Calculated properties

Within r²SCAN+rVV10 with PBEsol's Born charges and ε∞, Ruddlesden-Popper Sr4Ti3O10 with 1 La for Sr and 1 Na for Sr in 2 formula units (lowest arrangement found, stress-free, space group P1, the ideal Ruddlesden-Popper cell's axes a ≤ b, single domain at 0 K and fixed strain) (remark: this method missed its lab check; the Ruddlesden-Popper cell can't hold tilts that may lower it; the cell is polar, so this may be a frozen ferroelectric's response; its force constants are noisier than usual) is found to have a P(1 MV/cm) − P(0) along the softer sense of b of 11.31 μC cm⁻² and an energy storage density at 1 MV/cm along b, in the softer direction of 4.88 J/cm³.
initially bare CoSi2(111), ending in a Si-Co-Si trilayer, after adsorbing 16.4 N per nm² (1.10 nm² cell) was studied in RPBE//r²SCAN+rVV10 (remark: a rebuilt layer, which a real surface needn't reach; r2SCAN+rVV10's magnetism here may be an artefact), where its work function equals 4.42 eV and its ΔΦ relative to the unmodified surface equals -0.63 eV.
A Ru atom (bonded to 11 Ru at 2.64 to 2.73 Å and 1 Al at 2.77 Å; bonded to the added Al; 2.0 Å into the electrode from the electrode's outer plane) at Al on Ru's site (in the electrode's outer plane) in a stack of Ru(0001)–amorphous SiO2–Ru(0001) junction with O added at an areal density of 1.1 nm⁻² was studied in r2SCAN (remark: one small model of the interface), where its topological (Bader) charge of Ru in the ground state equals -0.16 e.
Within G0W0@ωB97X-D3(BJ)//ωB97X-D3(BJ), gaseous Ru(PF3)4 (name: tetrakis(trifluorophosphine)ruthenium) (remark: not checked against measurements) is found to have a vertical ionization energy from occupied level 1 (counted from the HOMO, degenerate levels as one) of 8.4 eV, a vertical ionization energy from occupied level 2 (counted from the HOMO, degenerate levels as one) of 9.2 eV, a vertical ionization energy from occupied level 3 (counted from the HOMO, degenerate levels as one) of 10.0 eV, a vertical ionization energy from occupied level 4 (counted from the HOMO, degenerate levels as one) of 10.9 eV, a vertical ionization energy from occupied level 5 (counted from the HOMO, degenerate levels as one) of 12.6 eV and a vertical ionization energy from occupied level 6 (counted from the HOMO, degenerate levels as one) of 13.1 eV.
Within r²SCAN+rVV10 on rescaled rev-vdW-DF2 geometries, F diffusion into the Si-terminated TaSi2(10-12) surface (F_ads → F_sub for the weakest-bound of 10 adatoms per cell (9.8 atoms nm⁻²), minimum-energy sites, subsurface site taken within the first 2.15 Å, coadsorbates staying on the surface) (remark: not checked against measurements; the layer reconstructs the surface, and other reconstructions may be lower; metastable, as a structure with a displaced host atom lies lower; a lower minimum on the outer side makes the barrier from there higher; the saddle leads to a state with another adatom moved) is found to have a ZPE-uncorrected overall barrier of 3.40 eV.
Within LDA on r²SCAN+rVV10 geometries, a short-circuited W(110)/Hf0.5Zr0.5O2(001)/W(110) capacitor with a polar Pca2_1 film (8 cation planes, ordered alloy, bcc W strained to fit, abrupt single-domain slab, polarization taken from cubic fluorite, bottom to top, H interstitial sitting between cation planes 2 and 3 from the bottom, one per 79 Å², neutral cell) (remark: not checked against measurements) is found to have an uncorrected E_form of the added H (reference H2, 0 K) of 0.76 eV.
Al(Me-amd)Cl2 adsorbed on Al/Cu-terminated θ-CuAl2(101) (Me-amd: N,N'-dimethylacetamidinate) was studied in detailed balance with unit sticking on optB88-vdW//rev-vdW-DF2 (remark: the same calculation in rev-vdW-DF2 missed its lab check on binding energies; some starts fell apart, so it may be short-lived), where its lg(k_des/s⁻¹) at T = 200 °C equals 2.7, its lg(k_des/s⁻¹) at T = 300 °C equals 5.5 and its lg(k_des/s⁻¹) at T = 400 °C equals 7.5.
Within harmonic transition-state theory on optB88-vdW//rev-vdW-DF2, the reaction Ru(C6H6)(tmm)* → Ru(tmm)* + C6H6* on Ru(0001) precovered with 10.1 H per nm² (1.59 nm² cell, tmm: trimethylenemethane) (remark: the same calculation in rev-vdW-DF2 missed its lab check on clean surfaces' barriers; the search may have missed a lower arrangement of the layer; any barrier to entering the layer is left out; DFT didn't follow the whole path; may be too fast, as any rise to the separated fragments isn't counted) is found to have a base-10 logarithm of the reaction probability per incident gas molecule at 300 °C, if not blocked by the layer of -0.7.